First-principles data

A Si atom (bonded to 2 N and 2 C) of intact adsorbed SiMe2(NMe2)2 on bare Cu2O(111) (coverage 0.81 per nm²) was studied in r²SCAN ΔSCF on r²SCAN+rVV10 geometries (remark: not checked against measurements; another termination may be more stable; the surface is metastable, as it has a lower form), where its core-level Si 2p3/2 binding-energy shift (relative to Si bonded to 2 N and 2 C in gaseous SiMe2(NMe2)2) equals 0.71 eV, its initial-state part of the Si 2p3/2 shift (relative to Si bonded to 2 N and 2 C in gaseous SiMe2(NMe2)2) equals 1.99 eV and its final-state (screening) part of the Si 2p3/2 shift (relative to Si bonded to 2 N and 2 C in gaseous SiMe2(NMe2)2) equals -1.28 eV.